First-principles data

1. NbMo31O48 [R3]: r²SCAN+U magnetic moment per atom 0.01 μB per atom
2. monoclinic Ga2AuAgTe2Se2 [C2, monoclinic]: r²SCAN+rVV10 formation energy -0.33 eV per atom
3. Cs2MgBr4 [I4/mmm]: r²SCAN V/N 37.1 Å³/atom
4. rhombohedral P4O9 [R-3c, rhombohedral]: r²SCAN r2SCAN electronic dielectric constant 2.66
5. orthorhombic Mn2Ca4O7 [Cmce, orthorhombic], (001) surface: r²SCAN surface energy per unit area 0.80 J/m^2
6. rhombohedral Ni3S8 [R-3, rhombohedral], (10-11) surface: RPBE RPBE adsorption energy of H -0.07 eV, RPBE adsorption energy of O 1.38 eV, ΔE_H* − ΔE_O* (RPBE) -1.45 eV
7. tetragonal MgK2F4 [I4/mmm, tetragonal]: r²SCAN formation energy -3.40 eV per atom
8. tetragonal Al2FeMnCr2 [P4mm, tetragonal], (102) surface: r²SCAN surface energy per unit area 1.96 J/m^2
9. triclinic SnTm8Pb15Sb8O48 [P1, triclinic]: r²SCANh density 9.34 g cm⁻³
10. orthorhombic AuNb [Cmme, orthorhombic], (001) surface: r²SCAN surface energy per unit area 1.08 J/m^2
11. spinel Rh2MgO4, point defect V(O)^0, under oxygen-rich conditions: r²SCAN E_form 3.47 eV
12. tetragonal EuCa3O4 [P4/mmm, tetragonal]: r²SCAN calculated band gap Eg 0.00 eV
13. Fe31Cu [Fm-3m]: r²SCAN density 7.93 g cm⁻³, energy above the lowest-energy combination of other phases 13 meV/atom, cohesive energy 4.63 eV per atom, DOS at the Fermi level 0.70 per eV per atom
14. Fe6GaAl5 [Cmmm]: r²SCAN elastic shear modulus 80 GPa, Young modulus 202 GPa
15. orthorhombic K2N2O5 [Ima2, orthorhombic]: HSE06 calculated minimum direct band gap 4.32 eV
16. monoclinic MoMgCa2O6 [P2_1/c, monoclinic]: r²SCAN bulk modulus B 149 GPa
17. MgGa2GeN4 [Pmn21], (100) surface: r²SCAN+rVV10 surface energy per unit area 2.15 J/m^2
18. cubic Ir6Nb2B [Fm-3m, cubic]: r²SCAN calculated band gap Eg 0.00 eV
19. monoclinic Au3Ag8 [C2/m, monoclinic]: r²SCAN+rVV10 V/N 17.0 Å³/atom
20. MnW12Mo11O48 [Cmmm]: r²SCAN+U formation energy -2.11 eV per atom
21. Tl2CO3 [C2/m]: derived from HSE06, and from the study of self-trapping (r²SCAN+rVV10, with the carrier's self-interaction removed), with any spin-orbit correction calculated energy gap, corrected for any spin-orbit coupling, minus the depth of the self-trapped hole (STH) state measured from the VBM 1.97 eV
22. 2H-MoTe2 [P63/mmc]: G₀W₀@r²SCAN (with r²SCAN's spin-orbit coupling added) calculated minimum direct band gap (G0W0+SOC) 1.21 eV, lowest direct bandgap relative to the fundamental bandgap (one-shot GW with spin-orbit interaction) 0.16 eV
23. triclinic CdC2O2N2H6I2 [P-1, triclinic], (010) surface: r²SCAN+rVV10 ionization potential (IP) 5.77 eV
24. Cd3ZnSe4 [P-43m]: r²SCAN density 5.49 g cm⁻³, energy above the lowest-energy combination of other phases 9 meV/atom, cohesive energy 2.63 eV per atom